Compound & System & Functional & d(In–P) for the bond to the leaving group [Å] \\
\hline
the first intermediate in the aqueous cleavage of the In-P bond of In(OH)2(H2O)-PH2 (a cluster model of InP) by HF & 6 further explicit waters, etchant at 1 mol/L, a path on which the metal first binds the new group; at this point: with the bond whole and no new group other than water on the metal & B3LYP-D4/C-PCM & 2.728 \\